- Mg2HfFe9 (R-3m): DFT-r2SCAN ΔEf 0.08 eV atom⁻¹
- trigonal LaAg(SeO4)2 (P-3m1, No. 164): DFT-r2SCAN ρ 4.41 g cm⁻³
- monoclinic MgGa4Al (C2/m, No. 12): DFT-r2SCAN number of 4s electrons per gallium atom in filled states 1.2, centroid of the occupied Ga 4s PDOS (EF = 0) -5.87 eV, number of 4p electrons per gallium atom in filled states 2.2, centroid of the occupied Ga 4p PDOS (EF = 0) -3.73 eV, number of 3p electrons per aluminum atom in filled states 1.9, centroid of the occupied Al 3p PDOS (EF = 0) -4.68 eV
- orthorhombic Ba2InCrTe5 (Cmc2_1, No. 36): DFT-HSE06 theoretical energy band gap 0.57 eV
- tetragonal K2AgNiCl6 (I4/m, No. 87): r2SCAN+U mean atomic volume 24.2 Å3/atom
- orthorhombic ZnV3O7 (Pnma, No. 62): r2SCAN+U bulk modulus B0 81 GPa
- rhombohedral Sc4Ir2CuZn (R-3m, No. 166): DFT-r2SCAN partial DOS of Sc 3d states at EF per eV and Sc atom 0.57, partial DOS of Ir 5d states at EF per eV and Ir atom 0.35, partial DOS of Cu 3d states at EF per eV and Cu atom 0.16, partial DOS of Zn 3d states at EF per eV and Zn atom 0.013
- tetragonal Ni6SnGe (P4/mmm, No. 123): DFT-r2SCAN unscreened Drude plasma frequency ħω_p 1.96 eV, position of the lowest plasmon resonance 17.41 eV, −ε1/ε2 at 633 nm 0.70, αs (opaque sample) 33 %, visible light transmission (VLT) through a 10 nm film 24 %, width of the photon-energy range with hyperbolic dispersion 0.00 eV